First-principles data

PET-OMAD-S (machine-learned potential) run on Ca2In2Bi3 in C2/m (remark: doubtful: it relaxed to a cell whose proportions differ from the given one's by over 8%) finished: bulk modulus B = 30 GPa
PBEsol run on Ca2RhIn3 in P63/mmc finished: bulk modulus B = 67 GPa
rigid-ion Morse (force field) run on SrZnO2 in Cmcm (remark: doubtful: the cell is unstable against strain in DFT) finished: bulk modulus B = 97 GPa
PBEsol run on Ti2NbGe2 in P4/mbm finished: bulk modulus B = 159 GPa